DFT results

| Crystal | Space group | Case | Functional | Result |
|---|---|---|---|---|
| Pt13Ag3 | P-6m2 | Ir_Pt (next to 2 Ag and 10 Pt), sublattice concentration 1/26 | HSE | N(E) within ~0.4 eV of EF 0.706 states/eV per atom |
| pyrite-type PdSe2 | - | O_Se, sublattice concentration 1/16 | SevenNet-l3i5 (machine-learned potential) | energy of substitution -0.42 eV |
| LaY3S6(010) surface | P2_1/m | slab thickness = 6.0 Å | PET-OMAD-S (machine-learned potential) | specific surface energy 0.83 J/m² |
| PdNi4AlP | P4/mmm | Ge_Al, sublattice concentration 1/4 | GGA-PBEsol | N(E) within ~0.4 eV of EF 0.348 states/eV per atom |